Simulation summary

SC16 GaAs (space group Pa-3), P substituting for Ga, 1 in 16 by r²SCAN => ΔE$_{sub}$ 1.59 eV